We ran HSE06 ΔSCF on a Si atom (bonded to 1 O at 1.62 Å, 1 H at 1.69 Å and 2 Si at 2.34 to 2.38 Å; bonded to the added H; 1.0 Å into the Si from the interface) at interstitial H (charge +1; 1.9 Å into the Si from the interface) in a stack of SiO2 on Si(001) (model 2) (remark: atoms' shifts narrowly missed their lab check; one small model of the interface; the frozen core made Si's shifts 12% too large in test molecules) and found that its Si 2p core-level shift relative to the mean binding energy inside defect-free Si is 2.42 eV.